{"compound": "hexagonal C1 Ga1 Mo2", "space_group": "P-6m2, No. 187", "method": "r2SCAN", "density of electronic states g(E) within roughly 0.2 eV on either side of the Fermi level [states/eV per atom]": 0.570, "average electron speed at the Fermi level [10⁵ m/s]": 3.829, "energy per atom referenced to the P63/mmc structure [meV atom⁻¹]": 64.46}
{"compound": "hexagonal Al3 Hf3 Pd1 Rh2", "space_group": "P-62m, No. 189", "method": "LAK", "density of electronic states g(E) within roughly 0.2 eV on either side of the Fermi level [states/eV per atom]": 0.429}
{"compound": "rhombohedral Co1 Fe3 S6", "space_group": "R-3, No. 148", "method": "r2SCAN", "density of electronic states g(E) within roughly 0.2 eV on either side of the Fermi level [states/eV per atom]": 0.421, "spin polarisation near the Fermi level [%]": -66.28, "maximum site-projected spin moment [μB]": 1.153}
{"compound": "tetragonal Al1 C2 Nb1", "space_group": "P4/mmm, No. 123", "method": "PBEsol+SOC", "density of electronic states g(E) within roughly 0.2 eV on either side of the Fermi level [states/eV per atom]": 0.230, "average electron speed at the Fermi level [10⁵ m/s]": 4.824}